Computed values

[DFT (r2SCAN)] low-density amorphous InGaZnO4 (5.53 g/cm³), O atom (bonded to 2 In and 1 Zn at 1.85 to 2.10 Å), melt-quench model no. 2, without defects (remark: such values missed their lab check; a learned potential made the glass): ¹⁷O quadrupolar coupling constant C_Q = 3.90 MHz, quadrupole asymmetry parameter η = 0.53